DFT results

ωB97M-V//r2SCAN+rVV10 run on non-crystalline HfO2 with 6.7 surface OH groups per square nanometer, reaction [C6H4FN]H* + Hf(NMe2)4 → [C6H4FN]Hf(NMe2)3* + HNMe2 (Hf(NMe2)4 = tetrakis(dimethylamido)hafnium) at a full inhibitor layer of FC6H4NH2 (bound by FC6H4NH2 + OH* → C6H5NF* + H2O; 3.3 per nm²), less one molecule per cell,, supercell area of 1.19 nm² (remark: not checked against measurements; one patch of a glass that a learned potential made) finished: ΔE‡ relative to the separated reactants = -0.26 eV, barrier height measured from the adsorbed state = 1.04 eV
transition-state theory on rev-vdW-DF2//r2SCAN+rVV10 run on bare TiN(100) slab, reaction LaCp3 → La(C5H5)2* + C5H5* (LaCp3 = tris(cyclopentadienyl)lanthanum) at a full inhibitor layer of butanethiol (bound by BuSH → C4H9S* + ½ H2; 5.6 per nm²), in-plane cell area 1.78 nm², pressure of the gas 10 Pa (remark: not checked against measurements; a surface atom is drawn up, over an unknown barrier; from a constrained structure, not a true saddle; its electronic state is in doubt; the final products' energy is unknown; the inhibitors move aside, over an unknown barrier; the reference layer relaxed to a lower form; the top may be a constrained point on the way into the layer; with estimated vibrations) finished: log₁₀ of the net reaction rate per surface site (s⁻¹) at 150 °C, side reactions ignored = -101.2, log₁₀ of the net reaction rate per surface site (s⁻¹) at 250 °C, side reactions ignored = -82.1, log₁₀ of the net reaction rate per surface site (s⁻¹) at 350 °C, side reactions ignored = -69.0